* YbIn in Pm-3m: MS0 (remark: 4f levels left out) calculated band gap 0.0 eV
* BiSbO2Se in Cmmm, #65: MS1 calculated band gap 0.0 eV